formula	symmetry	case	theory	remark	result
antiperovskite Mn₃PdN	-	treated as non-magnetic	GGA-PBE	-	N(E) within ~0.4 eV of EF 1.426 states/eV per atom; energy difference ΔE with respect to the ferromagnetically initialised state 193.6 meV per Mn atom
Mg4MoN4	P-43m	-	r²SCAN	-	N(E) within ~0.2 eV of EF 0.103 states/eV per atom; spin polarization around the Fermi energy 98.23 %
HfCrN2	P4/mmm	-	GGA-PBE	without LO-TO splitting	highest phonon wavenumber at q = 0 (without LO–TO splitting) 540 cm-1
Dy₃Os₆Ni₂B₆	Fmmm	-	GGA-PBE	-	unit-cell parameter a 5.449 angstrom; lattice constant b 9.728 angstrom; c-axis length 16.96 angstrom
CsCl-type MgAu	-	-	r²SCAN	-	K0 93 GPa
Ti₆CN₅	C2/m	under biaxial strain of +1% in the (100) plane	r²SCAN	-	longest center-to-vertex distance in the N coordination polyhedron 2.192 angstrom; strain perpendicular to the (100) plane -0.581 %
PbSiC₂	P-4m2	-	LDA	-	atomic volume 13.4 Å³ per atom
α-PbO2-type magnesium dihydride	-	Pca2₁ before geometry optimization	LDA	doubtful: it includes the strain energy of another functional's geometry	total energy with respect to the rutile-type structure -2.39 meV/atom